Compound & Space group & Case & Theory & Remark & Result \\
\hline
Sc₂In₂YN₅ & R3m, No. 160 & - & PBEsol0 & - & softest optical mode frequency at q = 0 (negative if unstable) 83.83 cm⁻¹ \\
K₄BaSnSe₂Te₂ & Pm, No. 6 & - & DFT (r2SCAN) & - & average first-shell bond length around the Ba site 3.022 Å \\
LiSr₂CuO₄ & P4/mmm, No. 123 & - & DFT (r2SCAN) & doubtful & static dielectric constant ε0 14.0 \\
SrCuO₆I & P312, No. 149 & +1.5% uniaxial strain along [1-100] & r2SCAN+D4 & - & maximum site-projected spin moment 1.016 μB; E(ε) − E(0) 1.338 meV per atom; axial stress under uniaxial loading (tensile positive) 2.125 GPa \\